First-principles data

compound  space group  method  remark  formation energy [eV/atom]
PbTiO2Se  P4/mmm  DFT-PBE  -  -1.60
Au₂In₆Bi  P-3m1  DFT-PBE  doubtful: it includes the strain energy of another functional's geometry  -0.11
Hf3Si4Ge7  Cm  DFT (LDA)  doubtful: it includes the strain energy of another functional's geometry  -0.05
In₄Ga₂PSb₅  P3m1  DFT-PBEsol  -  -0.07
Cu₂BiBr  P-6m2  DFT-PBE  doubtful  0.08
AgBaF₃  Pm-3m  DFT-PBEsol  -  -2.33
BaCa₄Si₃  P4/mmm  SevenNet-l3i5 (machine-learned potential)  -  -0.42
Cr2Pt2SnSb  R3m  DFT-PBEsol  not the ground state  -0.08
Au₂Ni₃Sb₂  Cm  DFT-PBE  -  -0.09
Ag3Cu2CoSn2  R3m  DFT-PBE  doubtful: it includes the strain energy of another functional's geometry  0.25
Mg2CrWO8  Amm2  DFT-r2SCAN  doubtful: it includes the strain energy of another functional's geometry  -2.43
Au₃Cu₃Sn₂  Pm  DFT-PBE  -  -0.03